Relaxed structures from a DFT study of interstitial H near the interface of amorphous HfO2 on amorphous SiO2

They can include metastable forms and reference structures, such as a clean host or a free molecule. Learned potentials proposed many of the starting structures, and made any amorphous part.

A periodic cell (HHf40O150Si35, net moment 1 μB), relaxed in r2SCAN:
226
Lattice="11 0 0 0 11 0 0 0 24.3671" pbc="T T T"
O 7.037 3.71 0.072
Si 7.99 2.389 0.187
Hf 8.044 7.367 0.161
Hf 3.326 10.777 0.218
O 1.216 3.28 0.564
O 0.82 8.748 0.586
O 7.015 1.275 0.92
Hf 4.339 7.613 0.901
O 9.305 2.814 1.083
Hf 10.602 4.619 1.156
O 6.251 8.024 1.225
O 1.65 0.285 1.265
O 9.045 8.732 1.402
Hf 10.825 10.424 1.394
O 8.723 5.846 1.503
Hf 7.261 10.099 1.477
O 3.993 0.907 1.865
O 3.456 9.296 1.87
O 9.003 0.159 1.978
Hf 2.239 2.117 2.067
O 0.658 5.876 2.282
O 4.159 3.391 2.516
O 3.448 6.719 2.471
Hf 5.653 1.968 2.695
O 0.156 1.393 2.898
O 5.839 10.806 2.927
O 7.375 3.025 2.976
O 0.199 9.147 3.008
Hf 9.235 1.891 3.109
O 9.819 4.129 3.231
Hf 7.906 4.981 3.222
Hf 1.628 7.642 3.21
O 7.538 9.136 3.296
O 1.511 3.465 3.405
Hf 9.334 8.285 3.407
Hf 3.73 10.469 3.496
O 5.982 5.507 3.636
Hf 4.01 5.099 3.673
O 2.543 1.017 3.914
Hf 0.389 4.994 4.333
O 8.352 6.671 4.341
O 8.172 0.597 4.361
O 10.919 7.107 4.4
O 2.751 8.77 4.458
O 5.347 1.701 4.624
O 2.193 5.988 4.585
Hf 6.676 10.095 4.847
Hf 1.12 1.976 4.99
O 9.998 2.321 5.168
O 4.688 10.181 5.216
O 3.878 3.89 5.314
O 9.271 9.098 5.305
O 7.654 4.426 5.45
O 6.15 8.168 5.444
O 4.479 6.291 5.569
O 0.286 0.154 5.663
Hf 6.542 6.217 5.711
O 1.273 3.88 5.819
O 10.181 5.301 6.035
Hf 9.203 0.333 6.071
Hf 4.123 8.369 6.121
Hf 9.83 7.305 6.213
Hf 4.446 2.205 6.335
O 2.423 1.646 6.606
Hf 9.097 3.61 6.582
Hf 2.754 5.157 6.582
O 7.299 10.642 6.696
O 8.379 1.825 7.15
O 8.054 6.804 7.063
O 0.47 8.029 7.12
Hf 0.832 10.07 7.209
O 2.783 9.717 7.332
O 3.154 7.025 7.443
O 4.891 0.561 7.526
O 5.92 2.89 7.578
O 9.807 10.298 7.751
O 3.423 3.685 7.928
O 5.086 8.742 7.886
O 10.988 3.053 7.989
O 1.26 5.502 8.029
O 5.837 5.774 8.043
Hf 6.769 0.977 8.22
Hf 1.815 2.249 8.501
O 8.775 4.228 8.499
O 0.884 0.464 8.649
Hf 1.674 7.406 8.791
Hf 7.796 6.045 8.942
Hf 4.024 10.331 8.93
Hf 5.108 4.01 9.218
Hf 10.824 4.625 9.237
O 9.792 6.493 9.249
Hf 4.901 7.363 9.327
O 3.32 1.263 9.483
O 8.454 1.139 9.648
O 0.429 8.938 9.574
O 6.103 10.447 9.583
O 3.188 8.482 9.656
Hf 10.103 10.804 9.718
O 6.94 7.603 9.803
O 3.793 5.78 9.906
O 5.975 2.207 10.03
O 6.859 4.645 10.184
O 1.376 3.536 10.258
Hf 7.977 2.945 10.532
O 1.072 6.271 10.5
O 9.062 9.276 10.65
O 9.829 3.714 10.882
Hf 10.415 7.68 10.888
O 3.993 3.63 10.981
Hf 7.056 9.356 10.986
O 10.948 0.869 11.095
O 3.89 10.567 11.244
O 5.13 8.318 11.282
Hf 4.177 1.657 11.361
Hf 2.582 5.041 11.434
Hf 0.239 2.58 11.932
O 8.991 6.641 11.909
O 7.342 10.914 12.147
Si 4.184 9.293 12.191
O 2.394 1.897 12.336
O 7.743 2.489 12.447
O 0.362 7.947 12.565
H 9.307 2.207 12.694
O 5.378 1.541 12.91
Si 6.938 1.178 13.048
O 1.035 4.341 12.962
O 3.49 5.881 12.987
O 7.279 8.222 12.981
O 2.948 8.669 13.024
Si 8.415 7.071 13.332
O 5.225 9.742 13.392
Si 1.917 1.441 13.847
O 0.384 1.888 13.826
O 2.096 10.872 14.01
Si 0.08 7.647 14.116
Si 6.168 8.67 14.142
O 7.725 5.883 14.179
O 9.666 4.184 14.275
O 9.475 7.821 14.312
Si 0.267 4.591 14.416
Si 4.327 6.035 14.353
O 5.364 7.306 14.389
Si 2.352 9.351 14.386
O 7.418 0.923 14.57
O 5.086 4.615 14.602
O 0.46 6.176 14.626
O 2.855 2.214 14.89
O 0.991 8.69 14.937
Si 8.424 4.785 15.155
O 7.04 9.388 15.303
O 3.43 9.281 15.59
O 3.475 6.297 15.729
O 7.244 3.831 15.76
O 0.732 3.917 15.81
Si 7.644 10.863 15.752
Si 5.624 3.932 15.977
O 4.975 2.478 16.307
O 9.19 10.932 16.263
Si 3.422 2.028 16.388
O 9.159 5.478 16.414
O 0.302 1.463 16.849
O 3.114 0.53 16.88
O 6.797 0.296 17.049
Si 0.903 2.974 17.107
Si 3.363 9.959 17.056
O 5.085 4.859 17.215
Si 4.214 6.241 17.18
O 2.506 2.936 17.374
O 5.335 7.388 17.412
Si 10.004 0.686 17.457
O 4.747 9.853 17.805
Si 8.95 5.75 17.983
O 2.338 9.123 17.985
O 9.146 1.839 18.242
O 7.635 6.594 18.205
Si 6.164 10.405 18.218
O 3.11 6.534 18.329
O 0.164 3.503 18.458
O 10.216 6.576 18.525
Si 6.448 7.559 18.578
O 7.027 9.075 18.556
O 10.381 10.609 18.613
O 8.718 4.371 18.782
Si 2.598 7.916 19.048
Si 9.696 3.133 19.066
O 5.987 0.314 19.517
O 1.228 7.612 19.782
Si 10.683 7.249 19.908
O 5.894 7.143 20.046
Si 9.899 10.226 20.118
O 3.645 8.412 20.196
O 9.878 8.618 20.244
O 8.425 10.794 20.443
Si 7.029 0.55 20.706
O 9.693 2.894 20.683
O 7.218 2.137 20.817
O 10.478 6.18 21.115
Si 4.724 7.581 21.079
O 10.911 10.91 21.187
Si 8.38 2.89 21.643
O 3.941 6.302 21.691
O 7.835 4.361 22.017
O 6.344 0.001 22.052
O 5.418 8.519 22.228
Si 0.429 0.348 22.647
O 0.993 1.886 22.6
O 1.031 7.518 22.646
O 5.213 4.248 22.65
Si 10.663 6.588 22.675
O 2.601 4.13 22.768
Si 3.884 5.162 22.86
Si 6.147 9.742 23.01
O 1.732 10.298 22.962
O 8.56 2.074 23.051
Si 6.696 4.654 23.146
O 9.422 7.461 23.159
Si 1.982 2.819 23.505
O 6.771 6.185 23.566
Si 1.596 8.695 23.563
O 10.772 5.336 23.706
O 3.197 8.63 23.845
O 7.515 9.348 23.784
O 10.449 0.048 23.867
O 3.116 1.811 24.086
O 3.934 5.935 24.271
O 5.279 10.265 24.297

A periodic cell (HHf40O150Si35, charge +1), relaxed in r2SCAN:
226
Lattice="11 0 0 0 11 0 0 0 24.3671" pbc="T T T"
O 7.041 3.709 0.091
Hf 8.048 7.37 0.137
Si 7.99 2.386 0.198
Hf 3.316 10.77 0.228
O 0.812 8.727 0.549
O 1.216 3.28 0.568
O 7.019 1.271 0.941
Hf 4.346 7.61 0.9
O 9.312 2.815 1.085
Hf 10.617 4.626 1.147
O 6.259 8.022 1.228
O 1.63 0.277 1.278
Hf 10.818 10.382 1.34
O 9.052 8.734 1.389
O 8.733 5.845 1.48
Hf 7.264 10.096 1.471
O 3.986 0.896 1.875
O 3.424 9.278 1.885
O 9.029 0.157 1.972
Hf 2.237 2.116 2.069
O 0.663 5.889 2.285
O 4.179 3.383 2.516
O 3.458 6.708 2.475
Hf 5.663 1.961 2.693
O 0.187 1.463 2.939
O 5.833 10.796 2.925
O 7.384 3.024 2.978
O 0.212 9.143 2.986
Hf 9.249 1.894 3.096
O 9.827 4.141 3.231
Hf 7.914 4.98 3.18
Hf 1.649 7.651 3.202
O 7.552 9.147 3.291
O 1.563 3.503 3.413
Hf 9.346 8.294 3.39
Hf 3.723 10.466 3.5
O 5.987 5.502 3.623
Hf 4.007 5.086 3.665
O 2.559 1.027 3.934
Hf 0.397 5.01 4.325
O 8.352 6.673 4.313
O 8.177 0.603 4.354
O 10.931 7.122 4.402
O 2.75 8.768 4.479
O 5.368 1.693 4.632
O 2.203 5.995 4.597
Hf 6.676 10.11 4.832
Hf 1.115 1.993 4.976
O 9.993 2.329 5.176
O 4.685 10.183 5.221
O 3.875 3.885 5.325
O 9.279 9.109 5.296
O 7.651 4.429 5.447
O 6.158 8.182 5.433
O 4.497 6.288 5.564
O 0.28 0.171 5.663
Hf 6.558 6.229 5.652
O 1.264 3.883 5.832
O 10.186 5.316 6.029
Hf 9.197 0.353 6.065
Hf 4.138 8.365 6.115
Hf 9.836 7.325 6.191
Hf 4.439 2.19 6.322
O 2.409 1.631 6.624
Hf 9.095 3.628 6.559
Hf 2.754 5.152 6.574
O 7.3 10.652 6.689
O 8.065 6.801 7.049
O 8.37 1.845 7.149
O 0.441 8.059 7.163
Hf 0.832 10.105 7.208
O 3.166 7.013 7.438
O 2.767 9.688 7.365
O 4.876 0.552 7.527
O 5.898 2.884 7.58
O 9.809 10.313 7.76
O 3.403 3.694 7.948
O 5.09 8.735 7.892
O 0.002 3.051 8.04
O 1.236 5.533 8.041
O 5.818 5.765 8.074
Hf 6.76 0.979 8.199
Hf 1.826 2.247 8.501
O 8.813 4.249 8.488
O 0.882 0.455 8.698
Hf 1.709 7.426 8.769
Hf 7.768 6.017 8.906
Hf 4.023 10.334 8.938
Hf 5.105 4.001 9.226
Hf 10.828 4.647 9.244
Hf 4.92 7.361 9.334
O 9.725 6.478 9.418
O 3.326 1.272 9.501
O 8.421 1.104 9.624
O 0.455 8.951 9.632
O 6.102 10.441 9.579
O 3.207 8.48 9.676
Hf 10.075 10.819 9.719
O 6.961 7.57 9.839
O 3.796 5.787 9.917
O 5.974 2.204 10.04
O 6.878 4.624 10.193
O 1.361 3.565 10.295
Hf 7.968 2.896 10.546
O 1.095 6.321 10.514
O 9.064 9.245 10.669
Hf 10.479 7.74 10.871
O 3.987 3.634 10.998
O 9.79 3.839 10.984
Hf 7.04 9.363 10.976
O 10.768 0.99 11.101
O 3.892 10.571 11.248
O 5.143 8.316 11.291
Hf 4.174 1.663 11.387
Hf 2.607 5.074 11.441
Hf 0.245 2.664 11.916
H 9.154 5.489 12.033
O 9.038 6.457 12.129
Si 4.18 9.29 12.186
O 7.363 10.872 12.17
O 2.349 1.9 12.329
O 7.849 2.429 12.415
O 0.265 7.963 12.631
O 5.43 1.546 12.883
Si 6.997 1.18 13.037
O 1.023 4.386 12.985
O 3.502 5.894 13
O 7.307 8.164 13.008
O 2.929 8.684 13.011
O 5.231 9.735 13.377
Si 8.385 7.06 13.54
Si 1.839 1.436 13.835
O 0.31 1.922 13.775
O 1.975 10.861 13.972
Si 6.161 8.674 14.148
O 9.642 4.2 14.246
Si 0.071 7.654 14.194
O 7.695 5.868 14.341
Si 0.252 4.593 14.442
Si 4.333 6.03 14.372
O 5.361 7.31 14.399
O 9.465 7.836 14.436
Si 2.338 9.367 14.378
O 7.426 0.926 14.573
O 5.098 4.609 14.606
O 0.429 6.175 14.677
O 2.786 2.172 14.893
O 1.016 8.675 14.985
Si 8.422 4.701 15.229
O 7.045 9.391 15.294
O 3.448 9.336 15.548
O 3.472 6.28 15.738
O 7.227 3.751 15.785
O 0.702 3.897 15.817
Si 7.653 10.868 15.753
Si 5.603 3.893 15.981
O 4.93 2.445 16.277
O 9.2 10.928 16.256
Si 3.377 2.004 16.388
O 9.203 5.331 16.482
O 3.068 0.518 16.91
O 0.289 1.462 16.857
Si 3.368 9.951 17.046
O 6.819 0.292 17.059
Si 0.883 2.97 17.129
O 5.075 4.823 17.218
Si 4.198 6.202 17.198
O 2.487 2.94 17.372
O 5.298 7.367 17.436
Si 9.994 0.681 17.466
O 4.764 9.857 17.767
O 2.364 9.067 17.947
Si 8.94 5.711 18.027
O 7.608 6.555 18.124
Si 6.177 10.388 18.215
O 9.138 1.838 18.252
O 3.084 6.473 18.341
O 0.145 3.504 18.476
O 10.186 6.582 18.535
O 7.03 9.046 18.538
Si 6.447 7.532 18.568
O 10.364 10.596 18.612
O 8.704 4.366 18.878
Si 2.603 7.879 19.036
Si 9.688 3.116 19.102
O 5.99 0.282 19.522
O 1.222 7.619 19.767
Si 10.681 7.249 19.911
O 5.928 7.12 20.05
Si 9.897 10.219 20.123
O 3.665 8.377 20.169
O 9.876 8.613 20.261
O 8.425 10.784 20.463
Si 7.025 0.538 20.714
O 9.702 2.848 20.713
O 7.215 2.126 20.819
O 10.485 6.169 21.11
Si 4.743 7.561 21.07
O 10.931 10.91 21.166
Si 8.377 2.865 21.657
O 3.958 6.289 21.69
O 7.846 4.341 22.033
O 6.331 0.004 22.062
O 5.42 8.513 22.22
Si 0.443 0.347 22.625
O 1.005 1.885 22.597
O 1.052 7.51 22.617
O 5.22 4.233 22.663
Si 10.681 6.584 22.666
O 2.61 4.127 22.777
Si 3.896 5.154 22.863
Si 6.136 9.738 23.009
O 1.745 10.297 22.954
O 8.544 2.049 23.065
Si 6.702 4.643 23.154
O 9.443 7.46 23.156
Si 1.986 2.818 23.509
Si 1.609 8.687 23.536
O 6.778 6.179 23.56
O 10.795 5.338 23.703
O 10.451 0.039 23.833
O 3.203 8.628 23.847
O 7.511 9.348 23.781
O 3.108 1.806 24.11
O 3.947 5.935 24.273
O 5.271 10.252 24.306

A periodic cell (HHf40O150Si35, charge +1), relaxed in r2SCAN:
226
Lattice="11 0 0 0 11 0 0 0 24.3671" pbc="T T T"
O 7.027 3.702 0.123
Si 7.984 2.382 0.221
Hf 8.046 7.366 0.156
Hf 3.319 10.772 0.223
O 1.22 3.272 0.578
O 0.81 8.728 0.577
O 7.01 1.263 0.948
Hf 4.345 7.614 0.889
O 9.309 2.807 1.101
Hf 10.617 4.619 1.156
O 6.258 8.036 1.236
O 1.64 0.274 1.284
O 9.048 8.72 1.407
Hf 10.822 10.397 1.381
O 8.735 5.829 1.485
Hf 7.258 10.088 1.474
O 3.984 0.897 1.881
O 3.437 9.28 1.88
O 9.013 0.149 1.983
Hf 2.229 2.105 2.085
O 0.662 5.88 2.294
O 4.171 3.383 2.512
O 3.461 6.708 2.461
Hf 5.658 1.958 2.695
O 0.172 1.399 2.942
O 5.835 10.788 2.925
O 7.381 3.015 2.991
O 0.21 9.138 3.011
Hf 9.247 1.883 3.11
O 9.829 4.127 3.242
Hf 7.923 4.971 3.191
Hf 1.65 7.642 3.204
O 7.553 9.14 3.303
O 1.524 3.468 3.419
Hf 9.346 8.288 3.415
Hf 3.727 10.461 3.501
O 5.999 5.495 3.632
Hf 4.024 5.091 3.651
O 2.558 1.02 3.957
Hf 0.4 4.993 4.336
O 8.36 6.663 4.318
O 8.181 0.594 4.368
O 10.937 7.111 4.42
O 2.773 8.751 4.47
O 5.353 1.679 4.627
O 2.209 5.988 4.58
Hf 6.679 10.099 4.835
Hf 1.126 1.976 5.023
O 10.006 2.322 5.186
O 4.689 10.176 5.222
O 3.882 3.881 5.3
O 9.284 9.104 5.331
O 6.161 8.169 5.443
O 7.67 4.42 5.469
O 4.495 6.287 5.555
Hf 6.568 6.212 5.676
O 0.293 0.165 5.752
O 1.289 3.885 5.828
Hf 9.212 0.325 6.071
O 10.193 5.301 6.054
Hf 4.15 8.365 6.113
Hf 9.874 7.317 6.217
Hf 4.413 2.185 6.313
Hf 9.119 3.604 6.575
Hf 2.785 5.17 6.552
O 2.4 1.637 6.67
O 7.319 10.609 6.693
O 8.084 6.787 7.042
O 8.344 1.838 7.103
O 0.461 8.123 7.144
O 2.757 9.677 7.413
Hf 0.831 10.151 7.351
O 4.872 0.532 7.497
O 5.887 2.871 7.547
O 3.237 7.015 7.475
O 3.425 3.726 7.921
O 1.236 5.613 7.948
O 5.112 8.767 7.889
O 9.81 10.436 7.864
O 0.021 3.075 8
O 5.866 5.773 8.032
Hf 6.752 0.956 8.15
Hf 1.857 2.303 8.591
O 8.802 4.149 8.584
Hf 1.733 7.485 8.754
O 0.92 0.515 8.873
Hf 7.821 6.045 8.913
Hf 4.045 10.345 8.953
Hf 5.137 4.012 9.18
Hf 10.936 4.699 9.182
O 9.796 6.525 9.259
Hf 4.943 7.369 9.299
O 8.387 1.113 9.539
O 3.425 1.315 9.498
O 0.495 9.011 9.577
O 6.11 10.472 9.592
O 3.245 8.481 9.697
O 7.01 7.621 9.773
Hf 10.093 10.983 9.788
O 3.836 5.777 9.902
O 6.109 2.262 9.994
O 1.455 3.701 10.125
O 6.88 4.677 10.184
Hf 8.011 2.952 10.345
O 1.115 6.347 10.459
O 9.126 9.342 10.652
Hf 10.475 7.76 10.836
O 4.06 3.615 10.941
O 10.461 1.541 11.023
Hf 7.088 9.368 10.953
O 9.709 4.209 11.084
O 3.916 10.566 11.239
Hf 2.617 5.001 11.322
O 5.192 8.311 11.253
Hf 4.221 1.66 11.413
H 9.431 5.074 11.513
O 9.103 6.59 11.954
O 7.49 10.911 12.107
Si 4.22 9.272 12.153
O 2.528 1.884 12.376
O 8.168 2.416 12.383
Hf 10.314 2.671 12.576
O 0.363 8.027 12.55
O 5.638 1.68 12.807
O 7.319 8.184 12.941
Si 7.154 1.204 12.98
O 3.393 5.821 12.978
O 3.021 8.612 13.014
O 0.792 4.112 13.068
Si 8.464 7.073 13.346
O 5.288 9.752 13.324
Si 1.893 1.383 13.77
O 0.284 1.53 13.807
O 2.235 10.836 13.953
Si 0.101 7.694 14.095
Si 6.188 8.649 14.089
O 7.784 5.863 14.176
O 9.618 4.053 14.331
Si 4.286 6.032 14.302
O 5.355 7.29 14.299
O 9.497 7.862 14.32
Si 2.437 9.32 14.372
O 7.584 0.927 14.516
Si 0.239 4.606 14.525
O 5.063 4.622 14.552
O 0.417 6.185 14.577
O 2.627 2.232 14.924
O 1.062 8.678 14.925
Si 8.361 4.745 15.197
O 7.067 9.376 15.237
O 3.5 9.252 15.59
O 7.171 3.798 15.746
O 3.454 6.313 15.684
Si 7.657 10.849 15.715
Si 5.54 3.916 15.934
O 0.657 3.959 15.924
O 4.867 2.468 16.216
O 9.165 10.9 16.319
Si 3.318 2.008 16.363
O 9.15 5.401 16.429
O 3.059 0.496 16.831
O 6.709 0.293 16.934
O 0.244 1.476 16.876
Si 4.183 6.247 17.143
Si 3.356 9.939 17.054
Si 0.864 2.963 17.189
O 5.031 4.85 17.172
O 2.466 2.906 17.417
O 5.302 7.399 17.367
Si 9.972 0.673 17.506
O 4.704 9.882 17.873
Si 8.91 5.726 18
O 2.318 9.09 17.953
O 7.586 6.574 18.13
Si 6.156 10.425 18.167
O 9.105 1.823 18.29
O 3.087 6.519 18.299
O 0.13 3.484 18.537
O 10.165 6.566 18.531
Si 6.428 7.577 18.523
O 7.029 9.086 18.461
O 10.377 10.598 18.644
O 8.676 4.358 18.814
Si 2.576 7.895 19.032
Si 9.652 3.118 19.12
O 6.055 0.356 19.453
O 1.203 7.587 19.753
Si 10.662 7.231 19.911
O 5.893 7.185 20.003
Si 9.896 10.209 20.148
O 3.615 8.383 20.189
O 9.865 8.6 20.262
O 8.428 10.78 20.482
Si 7.029 0.543 20.703
O 9.665 2.886 20.731
O 7.199 2.129 20.857
O 10.474 6.157 21.115
Si 4.718 7.566 21.059
O 10.921 10.894 21.199
Si 8.354 2.879 21.69
O 3.966 6.265 21.66
O 6.294 10.962 22.009
O 7.823 4.353 22.069
O 5.405 8.485 22.23
O 0.987 1.884 22.611
O 1.028 7.521 22.627
Si 0.43 0.345 22.655
O 5.204 4.224 22.691
Si 10.669 6.578 22.672
O 2.595 4.122 22.771
Si 3.879 5.152 22.855
Si 6.13 9.722 22.998
O 1.733 10.299 22.975
O 8.538 2.053 23.087
Si 6.679 4.643 23.194
O 9.42 7.441 23.154
Si 1.982 2.813 23.514
O 6.746 6.175 23.61
Si 1.594 8.688 23.557
O 10.796 5.334 23.711
O 3.192 8.629 23.847
O 7.507 9.343 23.773
O 10.444 0.041 23.868
O 3.11 1.799 24.096
O 3.915 5.949 24.254
O 5.27 10.252 24.29

A periodic cell (HHf40O150Si35, charge +1), relaxed in r2SCAN:
226
Lattice="11 0 0 0 11 0 0 0 24.3671" pbc="T T T"
O 7.032 3.703 0.114
Hf 8.044 7.367 0.15
Si 7.985 2.38 0.216
Hf 3.32 10.776 0.223
O 1.222 3.275 0.576
O 0.815 8.732 0.584
O 7.009 1.264 0.946
Hf 4.342 7.613 0.892
O 9.309 2.805 1.098
Hf 10.613 4.618 1.153
O 6.255 8.033 1.232
O 1.64 0.282 1.281
O 9.041 8.722 1.405
Hf 10.823 10.406 1.382
O 8.731 5.826 1.475
Hf 7.254 10.091 1.475
O 3.981 0.901 1.88
O 3.439 9.285 1.88
O 9.01 0.151 1.984
Hf 2.229 2.112 2.086
O 0.654 5.883 2.292
O 4.162 3.386 2.515
O 3.45 6.709 2.461
Hf 5.653 1.964 2.695
O 0.167 1.401 2.94
O 5.83 10.796 2.928
O 7.378 3.018 2.987
O 0.205 9.148 3.011
Hf 9.242 1.884 3.112
O 9.822 4.13 3.238
Hf 7.917 4.974 3.183
Hf 1.641 7.648 3.201
O 7.545 9.15 3.305
O 1.519 3.474 3.422
Hf 9.336 8.299 3.41
Hf 3.724 10.466 3.501
O 5.99 5.494 3.627
Hf 4.01 5.095 3.658
O 2.554 1.024 3.955
Hf 0.388 4.999 4.331
O 8.349 6.671 4.301
O 8.177 0.599 4.37
O 10.929 7.121 4.413
O 2.768 8.755 4.468
O 5.348 1.689 4.627
O 2.194 5.991 4.584
Hf 6.672 10.113 4.842
Hf 1.118 1.977 5.02
O 10 2.325 5.186
O 4.681 10.188 5.227
O 3.858 3.885 5.305
O 9.278 9.113 5.326
O 6.152 8.181 5.442
O 7.668 4.431 5.464
O 4.486 6.293 5.545
O 0.285 0.165 5.746
Hf 6.556 6.221 5.656
O 1.262 3.886 5.834
O 10.184 5.317 6.044
Hf 9.202 0.332 6.081
Hf 4.144 8.372 6.113
Hf 9.87 7.331 6.208
Hf 4.404 2.189 6.313
Hf 9.119 3.617 6.573
Hf 2.753 5.165 6.559
O 2.388 1.645 6.669
O 7.306 10.633 6.699
O 8.075 6.812 7.026
O 8.342 1.851 7.109
O 0.455 8.108 7.163
Hf 0.82 10.147 7.342
O 2.756 9.698 7.402
O 4.88 0.551 7.51
O 5.876 2.895 7.537
O 3.217 7.017 7.459
O 3.404 3.724 7.925
O 5.1 8.765 7.898
O 9.799 10.411 7.854
O 10.98 3.082 8.032
O 1.221 5.588 7.985
O 5.837 5.788 8.021
Hf 6.755 0.999 8.17
Hf 1.831 2.303 8.592
O 8.748 4.185 8.559
O 0.889 0.516 8.846
Hf 1.736 7.446 8.758
Hf 7.787 6.063 8.879
Hf 4.038 10.35 8.942
Hf 5.103 4.025 9.175
Hf 10.881 4.676 9.255
O 9.751 6.527 9.322
Hf 4.917 7.362 9.31
O 3.394 1.311 9.5
O 8.432 1.2 9.572
O 0.508 8.996 9.594
O 6.127 10.491 9.593
O 3.232 8.488 9.692
O 6.99 7.62 9.782
Hf 10.072 10.982 9.8
O 3.78 5.789 9.902
O 6.075 2.283 9.976
O 1.435 3.675 10.151
O 6.832 4.729 10.194
Hf 7.993 3.047 10.358
O 1.091 6.339 10.488
O 9.1 9.308 10.632
Hf 10.495 7.79 10.804
O 4.046 3.63 10.945
Hf 7.063 9.367 10.945
O 9.704 4.107 11.027
O 10.614 1.311 11.161
O 3.931 10.572 11.234
O 5.177 8.302 11.258
Hf 4.232 1.67 11.4
Hf 2.579 4.978 11.364
H 9.234 5.504 11.787
O 9.092 6.474 12.035
Si 4.209 9.275 12.15
O 7.526 10.872 12.124
O 2.561 1.901 12.399
O 8.205 2.387 12.365
Hf 10.344 2.678 12.486
O 0.285 8.017 12.569
O 5.674 1.665 12.771
Si 7.188 1.186 12.965
O 0.829 4.173 13.011
O 3.411 5.804 12.999
O 7.33 8.125 12.952
O 2.994 8.641 13.006
O 5.298 9.735 13.312
Si 8.429 7.024 13.446
Si 1.899 1.423 13.79
O 0.314 1.685 13.871
O 2.146 10.852 13.956
Si 0.095 7.672 14.121
Si 6.188 8.638 14.089
O 7.756 5.808 14.238
O 9.643 4.057 14.312
Si 4.301 6.008 14.324
O 5.356 7.282 14.314
O 9.486 7.809 14.37
Si 2.406 9.346 14.366
O 7.588 0.923 14.512
Si 0.27 4.588 14.495
O 5.093 4.604 14.584
O 0.434 6.171 14.591
O 2.704 2.219 14.937
O 1.05 8.669 14.931
Si 8.394 4.683 15.23
O 7.082 9.37 15.222
O 3.486 9.282 15.568
O 3.471 6.288 15.707
Si 7.676 10.845 15.707
O 7.199 3.746 15.78
O 0.695 3.941 15.893
Si 5.568 3.892 15.967
O 4.897 2.449 16.27
O 9.187 10.893 16.306
Si 3.343 2 16.395
O 9.184 5.352 16.452
O 6.738 0.279 16.937
O 3.06 0.495 16.872
O 0.262 1.471 16.878
Si 3.364 9.934 17.05
Si 0.877 2.962 17.177
O 5.063 4.836 17.199
Si 4.201 6.224 17.165
O 2.477 2.91 17.427
O 5.31 7.385 17.381
Si 9.986 0.67 17.498
O 4.728 9.863 17.839
O 2.339 9.065 17.944
Si 8.926 5.711 18.014
O 7.603 6.566 18.11
Si 6.172 10.409 18.162
O 9.114 1.821 18.277
O 3.1 6.493 18.318
O 0.128 3.494 18.514
O 10.177 6.562 18.536
Si 6.446 7.562 18.528
O 7.043 9.072 18.466
O 10.384 10.596 18.64
O 8.678 4.354 18.841
Si 2.594 7.879 19.033
Si 9.661 3.111 19.117
O 6.055 0.338 19.449
O 1.218 7.585 19.758
Si 10.676 7.23 19.915
O 5.918 7.169 20.011
Si 9.904 10.208 20.145
O 3.64 8.377 20.18
O 9.879 8.599 20.261
O 8.432 10.773 20.475
Si 7.033 0.536 20.696
O 9.678 2.867 20.727
O 7.207 2.122 20.843
O 10.483 6.158 21.117
Si 4.736 7.56 21.058
O 10.925 10.896 21.197
Si 8.362 2.869 21.681
O 3.974 6.265 21.66
O 6.299 10.964 22.006
O 7.831 4.344 22.057
O 5.414 8.486 22.228
O 0.989 1.885 22.611
O 1.032 7.522 22.632
Si 0.433 0.347 22.654
O 5.211 4.222 22.684
Si 10.673 6.58 22.674
O 2.6 4.124 22.771
Si 3.887 5.151 22.855
Si 6.133 9.725 22.997
O 1.735 10.3 22.977
O 8.538 2.046 23.082
Si 6.688 4.639 23.182
O 9.425 7.445 23.155
Si 1.985 2.815 23.513
O 6.758 6.174 23.592
Si 1.597 8.691 23.561
O 10.797 5.334 23.709
O 3.195 8.63 23.848
O 7.508 9.346 23.774
O 10.445 0.04 23.866
O 3.114 1.801 24.092
O 3.926 5.947 24.254
O 5.271 10.257 24.288
